Relaxed structures from a DFT study of the etch step (*Si)2(*SiF)SiF → the surface without it + SiF2(g) (SiF2 leaving, with its neighbour's F; biaxially strained by -2%) on Si(100)-(2×1), with one F on each dimer atom

They can include metastable forms, forms that only their symmetry keeps from distorting, and reference structures, such as a clean host or a free molecule. Many lattices were held, and may come from another functional. Learned potentials proposed many of the starting structures, and made any amorphous part.

A slab (8 F, 16 H and 56 Si atoms), relaxed in r2SCAN+rVV10 with the first 32 atoms held:
80
Lattice="10.6541 0 0 0 10.6541 0 0 0 25" pbc="T T F"
H 0.789 0.789 6.004
H 6.115 0.788 6
H 1.874 1.874 6.004
H 7.203 1.876 6
H 3.453 3.453 6.004
H 8.778 3.451 6
H 4.538 4.538 6.004
H 9.866 4.539 6
H 0.788 6.115 6
H 6.117 6.117 6.004
H 1.876 7.203 6
H 7.201 7.201 6.004
H 3.451 8.778 6
H 8.78 8.78 6.004
H 4.539 9.866 6
H 9.865 9.865 6.004
Si 0 0 6.927
Si 5.327 0 6.927
Si 2.663 2.663 6.927
Si 7.99 2.663 6.927
Si 0 5.327 6.927
Si 5.327 5.327 6.927
Si 2.663 7.99 6.927
Si 7.99 7.99 6.927
Si 3.995 1.332 8.286
Si 9.322 1.332 8.286
Si 1.332 3.995 8.286
Si 6.659 3.995 8.286
Si 3.995 6.659 8.286
Si 9.322 6.659 8.286
Si 1.332 9.322 8.286
Si 6.659 9.322 8.286
Si 7.979 0.012 9.659
Si 5.347 2.644 9.662
Si 10.647 2.683 9.666
Si 7.997 5.314 9.661
Si 2.639 5.352 9.666
Si 0.023 7.967 9.665
Si 5.308 7.998 9.666
Si 2.677 10.648 9.661
Si 1.345 1.343 11.003
Si 3.993 3.999 10.972
Si 6.648 6.646 11.003
Si 9.328 9.318 10.977
Si 6.666 1.327 11.084
Si 9.326 4.009 11.074
Si 1.331 6.66 11.115
Si 3.982 9.319 11.074
Si 7.998 7.982 12.33
Si 0.01 10.648 12.331
Si 2.683 2.696 12.364
Si 5.296 5.307 12.366
Si 8.014 2.662 12.462
Si 10.633 5.326 12.506
Si 2.665 8.012 12.506
Si 5.33 10.632 12.46
Si 9.375 1.296 13.778
Si 4.009 1.35 13.797
Si 1.359 3.962 13.82
Si 6.643 3.984 13.801
Si 4.029 6.633 13.82
Si 9.277 6.716 13.825
Si 6.697 9.274 13.776
Si 1.278 9.37 13.826
Si 4.624 3.368 14.722
Si 2.198 0.501 15.017
Si 0.476 2.184 15.035
Si 7.491 5.799 15.018
Si 5.807 7.52 15.033
Si 8.438 10.209 15.001
Si 10.135 8.512 15.062
Si 2.58 5.411 15.177
F 1.451 6.542 15.497
F 2.629 0.111 16.512
F 0.056 2.582 16.529
F 7.886 5.376 16.514
F 5.407 7.946 16.525
F 8 10.646 16.483
F 10.41 8.237 16.613
F 2.958 5.029 16.678

A slab (6 F, 16 H and 55 Si atoms), relaxed in r2SCAN+rVV10 with the first 32 atoms held:
77
Lattice="10.6541 0 0 0 10.6541 0 0 0 25" pbc="T T F"
H 0.789 0.789 6.004
H 6.115 0.788 6
H 1.874 1.874 6.004
H 7.203 1.876 6
H 3.453 3.453 6.004
H 8.778 3.451 6
H 4.538 4.538 6.004
H 9.866 4.539 6
H 0.788 6.115 6
H 6.117 6.117 6.004
H 1.876 7.203 6
H 7.201 7.201 6.004
H 3.451 8.778 6
H 8.78 8.78 6.004
H 4.539 9.866 6
H 9.865 9.865 6.004
Si 0 0 6.927
Si 5.327 0 6.927
Si 2.663 2.663 6.927
Si 7.99 2.663 6.927
Si 0 5.327 6.927
Si 5.327 5.327 6.927
Si 2.663 7.99 6.927
Si 7.99 7.99 6.927
Si 3.995 1.332 8.286
Si 9.322 1.332 8.286
Si 1.332 3.995 8.286
Si 6.659 3.995 8.286
Si 3.995 6.659 8.286
Si 9.322 6.659 8.286
Si 1.332 9.322 8.286
Si 6.659 9.322 8.286
Si 5.374 2.617 9.641
Si 10.643 8.001 9.65
Si 7.982 0.009 9.655
Si 10.644 2.685 9.669
Si 8.005 5.311 9.682
Si 2.632 5.359 9.661
Si 5.306 8 9.67
Si 2.68 10.639 9.682
Si 4.019 3.972 10.904
Si 1.346 1.358 11.009
Si 6.632 6.645 11.01
Si 9.309 9.335 11.007
Si 6.684 1.307 11.089
Si 9.349 4.007 11.112
Si 1.291 6.701 11.066
Si 3.984 9.296 11.113
Si 0.004 0.027 12.346
Si 2.712 2.732 12.334
Si 5.259 5.278 12.334
Si 7.964 7.988 12.347
Si 8.015 2.652 12.482
Si 0.028 5.367 12.519
Si 2.624 7.963 12.52
Si 5.339 10.63 12.481
Si 4.055 1.426 13.782
Si 9.456 1.386 13.829
Si 6.566 3.937 13.784
Si 1.718 4.296 13.783
Si 3.695 6.273 13.784
Si 9.243 6.704 13.83
Si 6.605 9.19 13.83
Si 1.288 9.403 13.83
Si 2.25 0.57 14.983
Si 0.693 2.425 14.996
Si 4.652 3.339 14.995
Si 7.423 5.741 14.985
Si 5.567 7.298 14.997
Si 10.147 8.499 15.045
Si 8.439 10.208 15.028
F 2.643 0.187 16.494
F 0.246 2.766 16.498
F 7.807 5.353 16.497
F 5.227 7.745 16.498
F 10.544 8.102 16.549
F 8.022 10.628 16.52
